Computed values

[GW (G0W0@r²SCAN)] orthorhombic SnCa₂Se₄ (space group #65): strong-absorption edge at α = 10 × 10⁴ cm⁻¹ = 3.003 eV, optical reflectance for 589 nm light = 19.83 %, real part of the complex refractive index at 589 nm = 2.595, extinction coefficient at 589 nm = 0.152, real part of the complex refractive index at 193 nm = 2.612, extinction coefficient at 193 nm = 1.927
[revTPSS] c-boron nitride, strained +3.6% in shear between [110] and [001]: strong-absorption edge at α = 10 × 10⁴ cm⁻¹ = 8.880 eV, optical reflectance for 589 nm light = 13.69 %, real part of the complex refractive index at 589 nm = 2.175, extinction coefficient at 589 nm = 0.000, real part of the complex refractive index at 193 nm = 2.454, extinction coefficient at 193 nm = 0.000 [experiment: unstrained BN (zincblende, F-43m): refractive index 2.1 (300 K)]
[HSE06] YGeTaO6 (space group P312), -2% biaxial strain in the (0001) plane: strong-absorption edge at α = 10 × 10⁴ cm⁻¹ = 5.966 eV, optical reflectance for 589 nm light = 10.89 %, real part of the complex refractive index at 589 nm = 1.985, extinction coefficient at 589 nm = 0.000, real part of the complex refractive index at 193 nm = 2.789, extinction coefficient at 193 nm = 0.617
[r²SCANh] monoclinic HgK₂SiSSe₃ (space group #8): strong-absorption edge at α = 10 × 10⁴ cm⁻¹ = 2.805 eV, optical reflectance for 589 nm light = 19.24 %, real part of the complex refractive index at 589 nm = 2.562, extinction coefficient at 589 nm = 0.003, real part of the complex refractive index at 193 nm = 2.151, extinction coefficient at 193 nm = 1.056